First-principles data

## NaScNp2O8 (Cmmm)
HSE06 results
calculated bandgap energy: 3.13 eV

## Tl3Ba2PaS6 (C2/m, no. 12)
HSE06 results
calculated bandgap energy: 2.67 eV

## Cd2Sn2Sb3P (C2, no. 5)
GW (G₀W₀@HSE06) results
calculated bandgap energy: 0.36 eV

## LiCa2NpO6 (R3)
HSE06 results
calculated bandgap energy: 3.13 eV

## Ag2Mg3F8 (C2/m, no. 12)
HSE06 results
calculated bandgap energy: 4.56 eV

## Ba4AuSn (C2/c, no. 15)
r2SCAN results
calculated bandgap energy: 0.00 eV

## Li3CoMnO6 (C2, no. 5)
HSE06 results
calculated bandgap energy: 1.76 eV

## Na6SbO5I (F-43m, no. 216)
HSE06 results
calculated bandgap energy: 2.92 eV

## Ti3CBi (Cmcm, no. 63)
r2SCAN results
calculated bandgap energy: 0.00 eV

## MnPd3In2 (P4/mmm, no. 123)
r2SCAN results
calculated bandgap energy: 0.00 eV

## Cs2PdAt6 (Fm-3m)
HSE06 results
calculated bandgap energy: 0.00 eV

## Sc2MgRh3 (P-3m1, no. 164)
r2SCAN results
calculated bandgap energy: 0.00 eV

## EuAl2O(BO3)2 (R32, no. 155)
HSE06 results
calculated bandgap energy: 2.83 eV

## Co3Zn22 (C2/m, no. 12)
r2SCAN results
calculated bandgap energy: 0.00 eV

## K3Pu2VS6 (C2/m, no. 12)
HSE06 results
calculated bandgap energy: 0.98 eV

## SrCa2PbS4 (Imma)
HSE06 results
calculated bandgap energy: 3.19 eV

## Sr4FeSnO8 (P4/mmm)
r2SCAN+U results
calculated bandgap energy: 0.00 eV

## Fe3Ni3Al2 (Pmmm, no. 47)
HSE06 results
calculated bandgap energy: 0.00 eV

## TlYSn2Cl8 (P-1, no. 2)
r2SCAN+rVV10 results
calculated bandgap energy: 3.38 eV

## BiGaTi2S6 (P21/m, no. 11)
HSE06 results
calculated bandgap energy: 1.02 eV

## C9H5N (P-1)
HSE06 results
calculated bandgap energy: 3.79 eV

## Rb2ScSi4O10F (I4/m, no. 87)
r2SCAN results
calculated bandgap energy: 5.48 eV

## Sr3NiNb2O9 (P-3m1)
HSE06 results
calculated bandgap energy: 4.07 eV

## Rb3ZnMn2F9 (P-3m1)
HSE06 results
calculated bandgap energy: 5.23 eV

## C8H4F3N (P21/c, no. 14)
HSE06 results
calculated bandgap energy: 4.77 eV

## HfSnBr6 (P-31c, no. 163)
r2SCAN+rVV10 results
calculated bandgap energy: 2.82 eV

## C2H5Cu2N5O5S (P21/c)
HSE06 results
calculated bandgap energy: 3.26 eV

## Li4VI6F (Cm)
HSE06 results
calculated bandgap energy: 1.94 eV

## K2Pa(PO4)2 (P-3, no. 147)
HSE06 results
calculated bandgap energy: 3.35 eV

## Ce3YS4 (Pm-3m, no. 221)
HSE06 results
calculated bandgap energy: 0.00 eV

## Cd2I3Br (Pmm2, no. 25)
HSE06 results
calculated bandgap energy: 3.01 eV

## KBaAuS2 (P2/c)
HSE06 results
calculated bandgap energy: 3.18 eV